First-principles data

formula  symmetry  method  K0 [GPa]
Zr3As4  I-43d  PET-OMat-S (machine-learned potential)  111
Cs4TlF5  I4  GGA-PBEsol  24
LaCd2  Fd-3m  PET-OMat-S (machine-learned potential)  50
Zr2Ir2BiSb  P-4m2  GGA-PBEsol  156
Na2BaSnBr6  R3  MACE-MPA-0 (machine-learned potential)  15
NiP2  P21/c  GGA-PBEsol  135
Sc3InB4  Pmmm  GGA-PBEsol  136
MgPtSn  F-43m  PET-OMAD-S (machine-learned potential)  95